Relaxed structures from a DFT study of these cases:
- an O vacancy with added H near the interface of Al2O3 on As-terminated In0.5Ga0.5As(001)
- an O vacancy near the interface of Al2O3 on As-terminated In0.5Ga0.5As(001)

They can include metastable forms and reference structures, such as a clean host or a free molecule. Learned potentials proposed many of the starting structures, and made any amorphous part.

A periodic cell (Al58As56Ga24H4In24O81), relaxed in r2SCAN:
247
Lattice="11.849 0 0 0 11.7451 0 -0.5169 -0.4714 31.2563" pbc="T T T"
As 0.919 0.706 0.209
As 4.123 4.623 0.246
As 0.619 6.45 0.244
As 7.895 2.05 0.299
As 8.009 7.759 0.329
As 3.34 9.22 0.44
As 10.649 4.699 0.458
H 5.219 5.654 0.466
As 9.565 9.673 0.675
In 5.625 8.71 1.565
Ga 2.581 11.326 1.553
In 0.001 2.643 1.653
In 5.647 2.884 1.736
Ga 2.535 5.694 1.8
Ga 8.906 5.886 1.822
In 11.686 8.47 1.803
Ga 8.473 11.715 1.772
As 4.041 1.208 2.997
As 10.045 1.339 3.132
As 7.342 4.366 3.12
As 4.091 7.145 3.163
As 7.166 10.138 3.194
As 1.391 4.132 3.298
As 1.334 10.034 3.269
As 10.1 7.207 3.459
Ga 8.666 2.804 4.598
Ga 2.819 2.684 4.65
In 5.671 5.705 4.676
Ga 2.76 8.6 4.682
Ga 8.611 8.699 4.721
In 5.612 11.642 4.662
In 11.571 11.56 4.658
In 11.677 5.62 4.801
As 1.392 1.261 6.108
As 7.294 1.335 6.085
As 4.143 4.167 6.142
As 7.253 7.203 6.147
As 4.088 10.114 6.145
As 9.994 4.197 6.177
As 1.418 7.156 6.182
As 10.001 10.127 6.172
In 11.662 2.744 7.606
Ga 2.775 5.667 7.599
Ga 8.643 5.733 7.605
In 11.635 8.639 7.627
Ga 2.738 11.566 7.624
Ga 8.652 11.621 7.591
In 5.743 2.758 7.651
In 5.697 8.682 7.65
As 4.124 1.286 9.097
As 10.042 1.298 9.062
As 1.395 4.243 9.069
As 7.306 4.279 9.101
As 4.114 7.147 9.063
As 10.015 7.183 9.088
As 1.385 10.113 9.098
As 7.316 10.164 9.085
Ga 2.773 2.793 10.54
Ga 8.712 2.805 10.513
In 11.616 5.694 10.545
Ga 2.754 8.602 10.535
In 5.745 -0.139 10.608
In 11.645 -0.143 10.562
In 5.69 5.729 10.594
Ga 8.678 8.699 10.566
As 1.383 1.374 11.997
As 7.356 1.406 12.017
As 10.071 4.192 12.038
As 1.354 7.164 12.003
As 7.295 7.223 12.018
As 4.169 10.035 11.98
As 10.069 10.154 12.049
As 4.117 4.232 12.071
Ga 2.798 -0.165 13.304
Ga 8.666 5.706 13.4
Ga 8.762 -0.009 13.479
Ga 2.669 5.678 13.493
In -0.183 8.659 13.523
In -0.159 2.797 13.609
In 5.8 2.843 13.579
In 5.744 8.65 13.608
As 4.141 1.237 14.795
As 1.428 10.269 14.828
As 3.997 7.133 14.945
As 9.978 7.132 14.871
As 7.415 10.288 14.884
As 10.128 1.353 15.142
As 1.394 4.258 15.147
As 7.339 4.429 15.06
Ga 8.786 8.786 16.293
Ga 2.847 8.886 16.298
In 5.666 -0.163 16.392
Ga 2.792 2.526 16.418
Ga 8.735 2.958 16.491
In 11.536 5.793 16.504
In -0.094 -0.205 16.63
In 5.526 5.73 16.57
As 0.748 8.002 17.503
As 6.597 7.985 17.49
As 4.623 3.498 17.706
H 8.473 0.356 17.758
As 2.102 0.611 17.818
As 7.368 1.398 17.8
As 10.626 9.486 17.907
As 4.703 9.628 17.874
As 10.059 4.518 18.288
H 1.056 7.712 18.955
Al 3.093 3.963 19.401
O 1.51 4.7 19.677
O 9.692 -0.155 19.764
O 6.951 5.922 19.781
Al 6.994 7.882 19.874
Al -0.075 3.877 19.985
Al 8.701 5.758 19.967
Al 1.604 1.119 20.131
O 0.064 2.077 20.088
O 7.033 9.665 20.111
Al 7.548 1.815 20.242
O 4.559 0.382 20.322
O 8.823 7.542 20.375
O 3.915 5.199 20.488
Al 8.406 10.733 20.494
Al 5.691 10.848 20.507
Al 10.471 1.129 20.558
O 9.217 2.425 20.559
O 2.822 2.536 20.62
O 6.142 2.831 20.724
Al 4.554 1.99 20.781
Al 5.557 5.771 20.841
O 7.176 0.209 20.918
Al 2.221 5.887 20.946
O 5.557 7.547 21.059
O 1.158 -0.074 21.318
O 2.737 7.604 21.254
O 0.475 6.465 21.373
O 8.773 5.046 21.607
O 11.256 4.091 21.695
Al 9.854 8.311 21.653
O -0.302 8.959 21.79
Al 4.231 8.349 21.947
O 9.145 9.939 21.891
Al 9.437 3.455 22.04
O 4.851 10.066 21.961
Al 1.147 7.93 22.149
O 10.546 0.788 22.329
O 2.086 4.836 22.423
O 6.268 5.157 22.392
Al 0.604 10.466 22.409
O 4.448 2.661 22.519
Al 6.229 3.359 22.479
O 7.874 2.642 22.651
Al 2.765 3.281 22.736
Al 0.348 5.333 22.764
Al 7.94 5.942 22.935
O 9.3 7.238 22.988
O 1.907 9.415 22.982
Al -0.371 1.947 23.327
O 1.337 2.442 23.283
Al 9.701 10.902 23.274
Al 4.986 11.115 23.421
O 5.987 0.85 23.645
O 4.109 7.758 23.643
O 10.174 3.097 23.664
O 1.318 7.021 23.708
O 11.372 10.739 23.889
O 8.44 0.087 24.051
Al 7.553 1.616 24.066
O 3.675 0.328 24.171
O 7.067 7.128 24.171
O 6.186 3.167 24.335
Al 4.674 1.93 24.444
O 8.332 4.935 24.423
Al 2.437 8.479 24.438
O -0.394 5.369 24.458
O 8.951 9.523 24.516
O 5.988 10.088 24.45
O 3.278 3.315 24.605
Al 8.762 7.799 24.595
Al 5.365 7.172 24.729
Al 10.025 4.348 24.935
O 0.051 1.443 24.97
Al 7.62 10.531 24.993
Al 6.695 4.655 25.146
Al 1.589 2.398 25.195
O 5.093 5.476 25.229
O 3.499 9.654 25.273
Al -0.16 -0.186 25.444
Al 0.734 6.546 25.428
O 1.137 8.302 25.719
Al 3.001 11.349 25.726
Al 3.516 4.667 25.806
O 7.949 1.702 25.891
O 2.484 6.087 25.996
O 9.512 7.165 25.992
Al 5.188 9.77 26.055
O 1.278 10.808 26.064
O 2.537 1.28 26.215
O 5.013 1.917 26.238
O 1.185 3.658 26.307
O 5.363 7.998 26.308
O 9.983 3.471 26.394
O 10.379 0.225 26.613
O 7.069 10.217 26.627
Al 9.559 1.865 26.783
Al 6.587 2.342 26.793
O 6.827 4.111 26.795
O 4.45 11.157 26.897
Al 0.909 9.389 27.131
O 0.323 6.53 27.329
O 3.694 3.847 27.403
O 10.945 9.325 27.42
Al 3.551 2.036 27.467
Al 9.915 7.895 27.491
Al 2.161 6.662 27.711
Al 1.06 3.57 28.031
Al 5.238 7.537 28.031
Al 10.637 10.974 28.095
O 2.033 8.459 28.218
Al 7.643 10.046 28.276
Al 6.778 4.766 28.412
O 3.898 6.442 28.371
O 6.624 6.52 28.447
O 8.371 8.446 28.369
O 6.918 2.025 28.466
O 0.466 11.1 28.496
O 9.405 1.973 28.616
O 1.89 2.076 28.604
Al 4.78 11.296 28.635
O 11.327 4.089 28.738
O 1.843 5.099 28.737
O 4.8 9.117 28.703
O 9.008 11.121 28.76
O 4.469 1.372 28.886
Al -0.22 5.848 28.914
O 10.082 6.761 28.867
Al 3.698 4.752 29.003
O 8.372 4.821 29.093
O 6.536 11.19 29.072
O 3.058 11.042 29.215
Al 1.605 0.421 29.347
Al 7.99 0.807 29.279
Al 9.695 3.628 29.284
O 5.447 4.062 29.309
Al 8.289 6.785 29.272
Al 3.131 9.265 29.402
Al 5.682 2.325 29.743
H 9.412 9.413 30.486
